Calculated properties

Within DFT-PBEsol, Mg6ZnO7 (I4/mmm) is found to have a shear modulus (Hill average) of 117.4 GPa, a Young's modulus (Hill average) of 284.5 GPa, an elastic constant C11 of 332.0 GPa and an elastic constant C12 of 59.64 GPa.